Compound & Symmetry & Case & Method & Remark & Result \\
\hline
an adatom of Se on free-standing monolayer WSe2 (2H) under 2% biaxial tension & - & - & rev-vdW-DF2 & - & stable defect charge q (E$_{F}$ = midgap) 0.00 e \\
cubic Y2O3 & Ia-3 & N on O's site next to a vacancy of Y, in its lowest form at each charge & DD-r2SCAN & not checked against measurements & E(+2/+1) - E$_{VBM}$ 2.66 eV; pressure coefficient of the (+2/+1) transition level relative to the valence band maximum -21 meV/GPa; pressure coefficient of the (+2/+1) transition level relative to the conduction band, as depth below the CBM 50 meV/GPa \\
perovskite-structured BaTiO$_{3}$ & - & (110) film clamped to the lattice of SrRuO3, space group Amm2 & DFT-PBEsol & not checked against measurements & minimum Γ-point optical phonon wavenumber (20-atom cell, without LO/TO splitting) 105 1/cm; frequency of the highest zone-center optical mode (20 atoms per cell, no LO/TO splitting) 791 1/cm \\
(10-12)[1-210] symmetric tilt grain boundary in hcp Ru & - & pulled along its normal at 0 K with the lateral lattice held, 32-site bicrystal 2.7 Å across at its narrowest with boundaries 13 Å apart, 450 eV cutoff, strain counted from the clean bicrystal's length & DFT-r2SCAN & not fully relaxed & largest void radius at 15% strain (measured to the nearest nucleus) 2.8 Å; largest lateral slip between neighbouring atoms (at 15% strain) 1.1 Å \\
W-W contact between bcc (110) faces with interfacial O at 3.5 at/nm² & - & listed in order from bottom to top, close-packed rows aligned in plane & DFT-r2SCAN & an idealized interface & net charge per unit area of the O from Bader analysis -4.3 e/nm² \\
a-Hf$_{2}$Si$_{2}$O$_{5}$N$_{2}$ & - & reaction Si-N + HF → Si-F + H-N of one molecule with one Si-N bond, at one 1.71 Å bond picked for a low transition state, with the attacked Si bonded to 1 O and 3 N, and the leaving N to 1 Si and 2 Hf at angles of 122° and 130° to the bond, in the product & r2SCAN+rVV10 & a learned potential made the glass; the molecule splits at another bond first; the attacked bond doesn't fully break & distance of the departing nitrogen atom from the attacked silicon atom 1.83 Å; interatomic distance from the attacked Si center to the F of the reacting molecule 1.66 Å; distance d(F–H) between the molecule's F and the H being transferred 3.32 Å; distance d(N–H) between the leaving and transferred atoms 1.03 Å \\
5-layer stack of WS2 in AbA CaC BcB CaC AbA stacking & - & stacking written from the bottom layer up, anion sites capitalized & r2SCAN+rVV10 & not checked against measurements & electrostatic potential offset of layer 2 relative to layer 1 (averaged over each layer's atoms, layers labelled from the bottom) 60.7 mV; Δn$_{e}$ transferred upwards from layer 1 to layer 2 -1.70 ×10¹² cm⁻²; electrostatic potential offset of layer 3 relative to layer 2 (averaged over each layer's atoms, layers labelled from the bottom) 55.0 mV; Δn$_{e}$ transferred upwards from layer 2 to layer 3 -1.71 ×10¹² cm⁻²; electrostatic potential offset of layer 4 relative to layer 3 (averaged over each layer's atoms, layers labelled from the bottom) -55.0 mV; Δn$_{e}$ transferred upwards from layer 3 to layer 4 1.71 ×10¹² cm⁻² \\
freestanding 1T-SnS$_{2}$ monolayer with one C adatom & - & - & DFT-HSE06 & the same atoms are lower as another defect; such values missed their lab check & E(+2/+1) - E$_{VBM}$ 0.84 eV; E$_{CBM}$ - E(+2/+1) 1.68 eV; (+2/+1) transition level referenced to vacuum -6.60 eV; E(+1/0) - E$_{VBM}$ 1.47 eV; E$_{CBM}$ - E(+1/0) 1.06 eV; (+1/0) transition level referenced to vacuum -5.98 eV \\
a-InGaZnO$_{4}$ obtained at a quenching rate of 270 K ps⁻¹ & - & Ga atom (bonded to 4 O; 3.08 Å from the defect) at interstitial H (charge -1; as H on metal; nearest metals In at 1.8 Å, Zn at 2.1 Å, In at 2.8 Å, Ga at 3.1 Å and Zn at 3.3 Å) & LAK on r2SCAN geometries & such values missed their lab check; a learned potential made the glass; usually not the lowest form at this charge; includes a lasting rearrangement of the glass & ⁷¹Ga NMR quadrupolar coupling parameter C_Q 20.5 MHz \\
polar Pca2₁ phase of Hf$_{0.5}$Zr$_{0.5}$O$_{2}$ with 6.25 cat.% Fe and compensating vacancies on 1.56% of O sites & - & fully relaxed, single Hf$_{15}$Zr$_{15}$Fe$_{2}$O$_{63}$ SQS & r2SCAN+rVV10 & not checked against measurements & isotropic aggregate bulk modulus, (K$_{V}$ + K$_{R}$)/2 194 GPa; modulus of rigidity (Hill average) 102 GPa \\
amorphous oxide with a metal composition of In:Ga:Zn = 1:2:1 & - & In atom (neighbours O at 2.07, 2.08, 2.36, 2.39 and 2.39 Å; nearest metal Ga at 3.05 Å; 2.01 Å from the defect) at an O vacancy (charge +1; the missing O was bonded to 1 In and 2 Ga; nearest metals Ga at 1.7 Å, In at 2.0 Å, Ga at 2.4 Å, Zn at 2.7 Å and Ga at 3.6 Å) & HSE06 on r2SCAN geometries & not checked against measurements; a learned potential made the glass; this method's Ga and In couplings were 30 to 70% too small in two measured radicals; the isotropic part lacks core polarization; this form is never the stable one in HSE06 & isotropic part of the ¹¹⁵In hyperfine tensor 1287 MHz; smallest-magnitude principal value of the ¹¹⁵In hyperfine tensor 1234 MHz; middle eigenvalue of the In-115 hyperfine matrix (ordered by magnitude) 1236 MHz; largest-magnitude principal value of the ¹¹⁵In hyperfine tensor 1390 MHz \\
the reaction AlClF2* → AlClF* + F* on Al/Rh-terminated RhAl(110) & - & - & rev-vdW-DF2 & - & stretched Al-F bond length in the TS geometry (bond breaking) 3.02 Å; magnitude of the imaginary frequency at the transition state in the rigid-slab approximation 78 1/cm; net Bader charge on the adsorbate in the activated complex -0.56 e; zero-point energy correction to the forward activation energy -0.02 eV \\
silicon (100)-(2×1) with a single fluorine on each dimer atom & - & etch step (*Si)GeF3 + F(g) → *Si• + GeF4(g) (F• breaking the last Ge-Si back bond, from the Ge side; once the site has reacted with 2 F2; Ge in place of the reacting Si atom), 1.18 nm² surface cell & RPBE//r2SCAN+rVV10 & r2SCAN+rVV10 missed its lab check on barriers; its electronic state is in doubt; no saddle was found; semilocal DFT tends to lower or remove radicals' barriers & max_(i<j) (E$_{j}$ − E$_{i}$) along the reaction path, including desorption 0.00 eV \\
an isolated pair of neutral Sr and Bi atoms & - & lowest electronic state found & scalar-relativistic r2SCAN & - & energy of the HOMO with the atoms 1.4 Å apart -3.40 eV; energy of the HOMO with the atoms 1.5 Å apart -3.39 eV; energy of the HOMO with the atoms 1.6 Å apart -3.38 eV; energy of the HOMO with the atoms 1.8 Å apart -3.40 eV; energy of the HOMO with the atoms 2 Å apart -3.55 eV; energy of the HOMO with the atoms 2.2 Å apart -3.87 eV \\
bare NiAl(110) surface & - & surface Al atom (bonded to 6 Ni and 2 Al, and to O of the adsorbate; 0.2 Å above the adsorbate-free surface's top heavy atom) beside intact adsorbed MeOH, adsorption density 1.08 nm⁻² & PBEsol ΔSCF on r2SCAN+rVV10 geometries & its lab check passed, but had no case like this; its calibration, in a metal, may not carry over & Al 2p3/2 core-level binding energy (CLBE, Fermi-level reference, aligned to one measured peak) 72.86 eV \\
H-containing amorphous SiBCN (8 at.% H, simulated as Si$_{28}$B$_{24}$N$_{54}$C$_{8}$H$_{10}$) & - & one Ar atom & transition-state theory on r2SCAN+rVV10 & not checked against measurements; the glass is a bond-switching model; uncertain by an order of magnitude or more; a real film may be far more permeable & log10 permeability in mol/(m s Pa) at 200 °C (dilute-gas limit, median of 5 cells) -30.6; log10 permeability in mol/(m s Pa) at 400 °C (dilute-gas limit, median of 5 cells) -25.7 \\
atomic N adsorbed on diamond(100)-(2×1), with one H on each dimer atom & - & coverage 0.99 per nm², reacted: NH (with H from the surface, on C) & RPBE-D3//r2SCAN+rVV10 & not checked against measurements; other products may be lower & reactive adsorption energy E$_{ads}$ vs. gas-phase adsorbate (more negative = stronger binding) -3.09 eV \\
gaseous Mo(iPr-amd)3 & - & iPr-amd: N,N'-diisopropylacetamidinato & PBE0-D3(BJ) & - & E(BS doublet) − E(quartet) 85.7 kJ/mol \\
the gas-phase dissociative ionization e⁻ + Ni(CO)2(py) → Ni(CO)(py)⁺ + CO + 2 e⁻ & - & py: pyridine & r2SCAN-D4//ωB97X-D3(BJ) & not checked against measurements; the double hybrid and the other functionals disagree & E$_{th}$ (thermochemical, 0 K) 8.22 eV \\
Si$_{0.5}$Ge$_{0.5}$(100)-(2×1) slab with every dimer atom bonded to a single H & - & etch step (*Ge)2(*GeH)SiH + HCl(g) → (*Ge)2SiHCl + *GeH2 (HCl breaking the Si-Ge dimer bond), initial bond lengths at one Si site: Si–H 1.49 Å, Si–Ge 2.38, 2.39, 2.44 Å, cell area 1.22 nm² & ωB97M-V//r2SCAN+rVV10 & not checked against measurements; one random arrangement of the alloy & energy of adsorption before the reaction step (negative if bound) -0.16 eV; energy of reaction, separated reactants to product -0.92 eV \\
low-cristobalite SiO$_{2}$ (101) facet terminated by single silanols at 4.9/nm² & - & N atom (in C7H15N2, which has no bond to the surface; bonded to H and 2 C; donating an H bond to O; one of 2 alike) of reacted N,N'-dimethyl-2,4-pentanediimine (enamine) (turned into C7H15N2 (with H from the slab, with no bond to the surface)), adsorption density 0.61 nm⁻² & PBEsol ΔSCF on r2SCAN+rVV10 geometries & its lab check passed, but had no case like this; other products may be lower & N 1s binding energy (referenced to the vacuum level of the adsorbate-free surface, calibrated to one measured line) 405.18 eV \\
NTi & #225 & $\mathrm{Co_{Ti}}$ defect & DFT-r2SCAN & not checked against measurements & solution energy of Co relative to bulk Co and bulk Ti 3.74 eV \\
bare GaAs(110) surface & - & O atom (bonded to C, and to Ga of the surface) of intact adsorbed acetic acid, adsorption density 0.74 nm⁻² & PBEsol ΔSCF on r2SCAN+rVV10 geometries & its lab check passed, but had no case like this; less sure, as electrons probably drifted into a level that the hole pulls down & O 1s binding energy (referenced to the vacuum level of the adsorbate-free surface, calibrated to one measured line) 537.85 eV \\
clean Mo(110) surface & - & surface Mo atom (bonded to 10 Mo, and to N of the adsorbate; level with the adsorbate-free surface's top heavy atom) beside reacted trisilylamine (split into H7NSi3 (on Mo) and 2 × H (on Mo)), adsorption density 0.89 nm⁻² & RPBE ΔSCF on r2SCAN+rVV10 geometries & its lab check passed, but had no case like this; other products may be lower & Mo 3d5/2 core-level binding energy (CLBE, Fermi-level reference, aligned to one measured peak) 227.78 eV; ΔE$_{B}$(Mo 3d5/2) relative to the substrate line -0.12 eV \\
the gas-phase oxidative addition Ru(tmm)(CO)2 + SiH2Cl2 → Ru(SiH2Cl)(tmm)Cl(CO)2 & - & tmm: trimethylenemethane & ωB97X-D3(BJ) & - & Hirshfeld partial charge on the Ru atom of the first reactant 0.34 e; r(Si-Cl) for the reacting bond of reactant 2 2.04 Å; Mayer bond order in reactant 2 of the Si–Cl bond involved in the reaction 1.18; Hirshfeld charge of the silicon atom in the second reactant 0.35 e \\
second transition state in the aqueous cleavage of the Si-O bond of Si(OSi(OH)3)2F-OSi(OH)3 (a cluster model of SiO2) by H3PO4 & - & 3 further explicit waters, etchant at 1 mol/L, associative path; at this point: Si-O breaks and H transfer & ωB97M-V/SMD//B3LYP-D4 & - & Si-O Wiberg bond order (bond to the leaving group) 0.38; charge of the central Si in Knizia's intrinsic atomic orbital scheme 1.95 e; IAO-derived partial atomic charge on the O being displaced -0.93 e \\
isolated slab with 6 metal-atom layers built from bulk antipolar Pbca HfO$_{2}$ in the (010) orientation & - & indexed with a = 10.0 Å, b = 5.2 Å, c = 5.0 Å, clean slab biaxially strained by +3% & one-shot HSE06 on r2SCAN+rVV10 orbitals and geometries & not checked against measurements; the k-mesh can miss a band edge & electron affinity E$_{vac}$ − E$_{C}$ (bulk E$_{C}$, avg. of both faces) 3.30 eV \\
gas-phase dissociation Ru(chd) → Ru + chd & - & chd: 1,3-cyclohexadiene & r2SCAN-D4//ωB97X-D3(BJ) & not checked against measurements; an atom's spin-orbit lowering may be too small & bond cleavage energy at 0 K 2.45 eV \\
Si$_{2}$Ta & #180 & Ru diffusing by the vacancy mechanism, on the Ta sublattice, in a pair with one Ta vacancy & DFT-r2SCAN & - & q$_{Bader}$(Ru) at the transition state -0.64 e; μ(Ru) at the transition state 0.0 μ_B; relaxation volume ΔV$_{rel}$ at the transition state -1.3 Å³; minimum Ru-Si distance at the transition state 2.52 Å; minimum Ru-Ta distance at the transition state 3.20 Å \\
gas-phase dissociative ionization e⁻ + MoCp(CO)(NO) → MoCp(CO)⁺ + NO + 2 e⁻ & - & - & ωB97M-V//ωB97X-D3(BJ) & not checked against measurements; far from the other functionals & E$_{th}$ (thermochemical, 0 K) 9.34 eV \\
gas-phase reaction [B(iPr)3]2 → 2 B(iPr)3 & - & - & PBE0-D3(BJ) & not checked against measurements; the dimer is a loose pair & heat of dissociation at 298 K 14.3 kJ/mol; reaction entropy at 298 K and 1 bar 148 J/(mol K) \\
dissociative ionization of gas-phase RuCl(CO)$_{4}$ by electron impact to give Ru(CO)$_{4}$⁺ + Cl + 2e⁻ & - & - & B2GP-PLYP-D3(BJ)//ωB97X-D3(BJ) & not checked against measurements & E$_{th}$ (thermochemical, 0 K) 10.39 eV \\